Computed values

CdTi2O5 [Cmcm] / DFT-r2SCAN / G-modulus: 52 GPa / E-modulus: 142 GPa
K2In2B2P4O16(OH)2 [P-1] / DFT-r2SCAN / enthalpy of formation: -2.3 eV atom⁻¹
cubic BAs [F-43m] / DFT-r2SCAN / enthalpy of formation: -0.1 eV atom⁻¹
AcAs (actinium arsenide) [Fm-3m] / DFT-HSE06 / mean atomic volume: 33 A^3/atom
Co6Si2B [P-62m], (11-20) facet / DFT-r2SCAN / surface energy: 2.3 J/m^2
intermetallic Hf6PtAl2 [P-62m], (11-21) facet / the study of adsorption in HSE06+D4 (starting from r2SCAN's structures) / energy of adsorption of CO from the D4-corrected HSE06 hybrid functional: -3.89 eV
intermetallic Li2TmPd2 [I4/mmm], (001) facet / DFT-r2SCAN / WF: 2.7 eV
Na2Mg2C12O12·2H2O [P2_1/c] / DFT-r2SCAN / G-modulus: 24 GPa / E-modulus: 62 GPa